First-principles data

- rhombohedral Mn2K3O8 (R-3m): r2SCAN+U spontaneous magnetization 0.058 T, degree of spin polarisation at the Fermi energy 100 %